Calculated properties

compound	functional	remark	result
reaction MoHCp(CO)* → MoCp(CO)* + H* on Mo(110)	harmonic transition-state theory on rev-vdW-DF2	this method missed its lab check on barriers	log₁₀ of the forward rate constant k_f (s⁻¹) at 200 °C 9.3; log₁₀ of the forward rate constant k_f (s⁻¹) at 300 °C 10.0; log₁₀ of the forward rate constant k_f (s⁻¹) at 400 °C 10.5
the reaction CpH* → (Cp)* + H* on Rh(111)	harmonic transition-state theory on rev-vdW-DF2	this method missed its lab check on barriers	log₁₀ of the forward rate constant k_f (s⁻¹) at 200 °C 11.3; log₁₀ of the forward rate constant k_f (s⁻¹) at 300 °C 11.6; log₁₀ of the forward rate constant k_f (s⁻¹) at 400 °C 11.9; lg(k_rev/s⁻¹) at 300 °C, site-normalised, unit coverages 5.1; log10 of the reaction probability per gas-surface collision at 300 °C 0.0
adsorbed H2O + adsorbed I → adsorbed HI + adsorbed OH on Si-terminated CoSi2(111)	harmonic transition-state theory on rev-vdW-DF2	this method missed its lab check on barriers; no saddle, and the path may rise further	log10 of the forward rate constant in s⁻¹ at 200 °C, per site at unit coverages 6.5; log10 of the forward rate constant in s⁻¹ at 300 °C, per site at unit coverages 7.5; log10 of the forward rate constant in s⁻¹ at 400 °C, per site at unit coverages 8.2; lg(k_rev/s⁻¹) at 300 °C, site-normalised, unit coverages 12.4
the reaction CCCC* → 2 C2* on Al-terminated Al3Ti(110)	harmonic transition-state theory on optB88-vdW//rev-vdW-DF2	the same calculation in rev-vdW-DF2 missed its lab check on barriers	log₁₀ of the forward rate constant k_f (s⁻¹) at 200 °C 4.9; log₁₀ of the forward rate constant k_f (s⁻¹) at 300 °C 6.5; log₁₀ of the forward rate constant k_f (s⁻¹) at 400 °C 7.5; lg(k_rev/s⁻¹) at 300 °C, site-normalised, unit coverages 7.4